First-principles data

ThPtIn (P-62m) / DFT (r2SCAN) / n(Th 6d) per atom summed over filled states: 2.7 / band center ε_6d − EF of occupied Th states: -2.82 eV / n(Th 5f) per atom summed over filled states: 0.5 / band center ε_5f − EF of occupied Th states: -2.03 eV / n(Pt 5d) per atom summed over filled states: 8.8 / band center ε_5d − EF of occupied Pt states: -3.84 eV
lanthanum cobalt nitride (LaCoN3) (Cmmm, No. 65) / DFT (r2SCAN) / partial DOS of La 5d states at EF per eV and La atom: 0.067 / partial DOS of La 4f states at EF per eV and La atom: 0.028 / partial DOS of Co 3d states at EF per eV and Co atom: 0.42 / partial DOS of N 2p states at EF per eV and N atom: 0.13